First-principles data

At the PET-OMAD-S (machine-learned potential) level, the neutral point defect Pb_Sn in PbSnSSe (space group Pmm2) (relative to the pure elements, supercell of 32 atoms) shows a defect formation energy of -0.2 eV.

At the SCAN level, the neutral point defect Va_S in Sn2SSe (space group R-3m) (relative to the pure elements, supercell of 32 atoms) (remark: doubtful: it includes the strain energy of another functional's geometry) shows a defect formation energy of 2.1 eV.

According to AM05, the neutral point defect Va_Al in Al2AsPO8 (space group I-4) (relative to the pure elements, supercell of 24 atoms) (remark: doubtful: it includes the strain energy of another functional's geometry) has a defect formation energy of 12.8 eV.

At the r²SCAN+D4 level, the neutral point defect Va_Sb (next to 1 Al and 3 Ga) in Ga2AlSb3 (space group Cm) (relative to the pure elements, supercell of 30 atoms) (remark: doubtful: it includes the strain energy of another functional's geometry) shows a defect formation energy of 3.6 eV.